Computed values

We ran GGA-PBEsol on a gallium dopant on an aluminum site (Ga_Al) (4-fold site) in orthorhombic Al3 La2 Pd4 Zn1 [C222] (on 1 of 9 sublattice sites) and found that its density of states within about 0.4 eV of the Fermi energy is 0.666 states/eV per atom.
We ran HSE on monoclinic Cr1 F4 Na2 (010) [P2_1/c] (t_film = 14.0 Å) and found that its largest on-site spin moment is 3.307 Bohr magnetons.
When a neutral scandium vacancy (V_Sc) (14-fold site) in rhombohedral Al1 Sc4 Zn3 [R-3m] (relative to the pure elements, supercell of 32 atoms) is calculated with PET-MAD-S 1.6 (machine-learned potential), the formation energy is 2.3 eV.
When TaNbVW9 [Imm2] is calculated with SOGGA11, the density of states within about 0.4 eV of the Fermi energy is 0.454 states/eV per atom and the mixing enthalpy with respect to Immm NbV2W9 and Immm Ta2NbW9 is 2.859 meV atom⁻¹.
We ran GGA-PBEsol on a copper dopant on a magnesium site (Cu_Mg) in orthorhombic Mg1 O3 Zn2 [C222_1] (on 1 of 8 sublattice sites) and found that its substitution energy is 5.0 eV.
When tetragonal Nb2 Ru3 Y1 (110) [P4/mmm] (t_film = 8.9 Å) is calculated with r2SCAN+SOC (remark: doubtful: it includes the strain energy of another functional's geometry), the γ_surf is 2.0 J/m^2.
We ran HSE06+D3(BJ) on an iridium dopant on a sulfur site (Ir_S) (site 2 of 3) in monoclinic titanium trisulphide [P2_1/m] (on 1 of 24 sublattice sites) (remark: doubtful: it includes the strain energy of another functional's geometry) and found that its substitution energy is 3.0 eV.
We ran PET-OMat-S+D3(BJ) (machine-learned potential) on orthorhombic Cl3 F1 K2 V1 (010) [Immm] (t_film = 9.8 Å) (remark: not the ground state) and found that its γ_surf is 0.4 J/m^2.
We ran r2SCAN+D4 on a neutral Al vacancy (site 2 of 4) in In2Al4N5As [P3m1] (48-atom cell, from the pure elements) (remark: doubtful) and found that its formation energy is 0.5 eV.
When triclinic As12 Cd3 Ge5 Sn1 Zn3 [P1] is calculated with HSE, the calculated bandgap is 0.7 eV.
We ran DFT-LDA on the (001) surface of AgCu3 [P4/nmm] (13.7 Å film) and found that its density of states within about 0.2 eV of the Fermi energy is 0.281 states/eV per atom.
When CuAg3TiTe4 [I222] is calculated with optB88-vdW (remark: doubtful: it includes the strain energy of another functional's geometry), the mixing enthalpy with respect to I-42m Cu4TiTe4 and I-42m Ag4TiTe4 is -13.49 meV atom⁻¹.
When a neutral S vacancy (site 2 of 3) in Pb2Sn4S3Se3 [P3m1] (36-atom cell, from the pure elements) is calculated with SOGGA (remark: doubtful: it includes the strain energy of another functional's geometry), the formation energy is 2.1 eV.
When tetragonal Au1 Cu5 Pt2 [I4/mmm] is calculated with r²SCAN, the average volume per atom is 13 Å³ per atom.
We ran LAK on monoclinic Ge6 Se5 Te1 (010) [Cm] (t_film = 17.8 Å) (remark: doubtful: it includes the strain energy of another functional's geometry) and found that its γ_surf is 0.3 J/m^2.
When rhombohedral Am1 F2 O2 Rb1 (11-20) [R-3m] (t_film = 6.3 Å) is calculated with LDA+U, the largest on-site spin moment is 3.527 Bohr magnetons.
We ran rVV10 on a hafnium dopant on an indium site (Hf_In) (site 2 of 2) in rhombohedral In3 Te4 [R-3m] (on 1 of 12 sublattice sites) and found that its density of states within about 0.4 eV of the Fermi energy is 0.343 states/eV per atom.
We ran MACE-MPA-0 (machine-learned potential) on a silver dopant on a hafnium site (Ag_Hf) in monoclinic hafnium disilicide [C2/c] (on 1 of 10 sublattice sites) and found that its substitution energy is 4.2 eV.
We ran MACE-MPA-0 (machine-learned potential) on Ba2Sr2O3 [Cmm2] and found that its heat of formation is -2.2 eV/atom.
We ran r2SCAN+SOC on orthorhombic Ag3 Au2 Cu2 (110) [Cmmm] (t_film = 12.0 Å) (remark: doubtful: it includes the strain energy of another functional's geometry) and found that its γ_surf is 1.2 J/m^2.
We ran r²SCAN on a neutral indium vacancy (V_In) (site 2 of 2) in monoclinic Al3 As6 B1 In2 [Cm] (relative to the pure elements, supercell of 36 atoms) and found that its formation energy is 3.1 eV.
When a niobium dopant on a ruthenium site (Nb_Ru) in B20 ruthenium monosilicide (on 1 of 16 sublattice sites) is calculated with BLYP, the calculated occupied-unoccupied gap is 0.000 eV.
When a freestanding sheet of monoclinic Ge2 I6 Mg1 [C2/m] (1L nanosheet) is calculated with vdW-DF2, the electron affinity is 3.4 eV.
We ran r²SCAN on neutral copper in an interstitial position (Cu_i) in hexagonal Lu1 O2 Rb1 [P6_3/mmc] (32-site supercell) and found that its maximum host-atom displacement is 0.833 angstrom.